Crystal	Symmetry	System	Functional	Largest local spin magnetic moment μ_spin [μ_B]
orthorhombic SnReO5	Amm2, #38	-	LDA	0.004
MnBi2S4	-	two-dimensional structure	PBEsol+U	4.532